Computed values

crystal & case & theory & remark & dissolution energy (referenced to the free gas, negative if favorable) [eV] & ZPE correction to E$_{sol}$ [eV] \\
\hline
non-crystalline SiO$_{2}$ & one triplet O2 molecule, lowest-energy site in one cell, centered 3.03 Å from the nearest atom of the pristine glass, shortest O–O contact 3.00 Å & r²SCAN+rVV10 & not checked against measurements; a learned potential made the glass; the search can miss sites where the gas takes an electron or reacts & -0.29 & 0.02 \\